First-principles data

| compound | symmetry | case | method | CBM depth below vacuum [eV] |
|---|---|---|---|---|
| Mg2ZnO3 | - | thin (001)-oriented layer, around 13 Å thick, {100} surface in the parent cubic setting, substitutional Cd on the outermost Zn sites | LDA | 3.11 |
| ordered Cd0.25Hg0.5Zn0.25S (100) surface | I-42m | film thickness 11.5 Å | r2SCAN | 5.43 |
| Cu2CrSe4 | - | aluminum atom occupying a copper lattice site in a sheet, 1/8 substitution | PBEsol | 4.89 |
| InAl2N3 (100) surface | Imm2 | film thickness 9.6 Å | PBEsol | 4.04 |
| In2HfSe3 | P21/m | sheet, 2 layers | LDA | 3.95 |
| ordered W0.6Mo0.4S2 | - | neutral tungsten on the molybdenum site (site 1 of 2) in a sheet, 30 atoms per supercell | PBEsol | 3.95 |
| Rb2CaZn2S4 (010) surface | C2/m | film thickness 5.9 Å | HSE06 | 2.48 |
| ordered Mg0.2Cd0.8Se0.4Te0.6 (11-20) surface | R3m | film thickness 6.7 Å | PBEsol | 3.89 |